Computed values

Crystal & Case & Method & Remark & Result \\
\hline
SiH3CH3 adsorbed on Si-terminated C54-TiSi2(111) precovered with 1.7 C6H6 per nm² & 1.82 nm² cell & rev-vdW-DF2 & an adsorbed state may be short-lived & longest Si-H bond length within the adsorbate 1.89 Å \\
Si2H6 adsorbed on Si-terminated MnP-type RhSi(011) (axes b < a < c) precovered with 4.4 PF3 per nm² & simulation cell of 1.58 nm² in the surface plane & rev-vdW-DF2 & an adsorbed state may be short-lived & longest Si-H bond length within the adsorbate 1.50 Å; Si-Si bond length within the adsorbate 2.35 Å \\